{"compound": "unsupported 8-cation-layer (101) slab cleaved from ferroelectric o-ZrO2 (Pca21)", "system": "bulk P along [001], NH3 surface density of 3 per 37 Å² on each of the two faces", "method": "r2SCAN+rVV10", "remark": "not checked against measurements; it may have no barrier to the lower form; only metastable", "spacing between cation layers 1 and 2 (counted from the polarization's positive face) [Å]": 1.615, "spacing between cation layers 2 and 3 (counted from the polarization's positive face) [Å]": 2.058, "spacing between cation layers 3 and 4 (counted from the polarization's positive face) [Å]": 1.729, "spacing between cation layers 4 and 5 (counted from the polarization's positive face) [Å]": 1.865, "spacing between cation layers 5 and 6 (counted from the polarization's positive face) [Å]": 1.859, "spacing between cation layers 6 and 7 (counted from the polarization's positive face) [Å]": 1.915}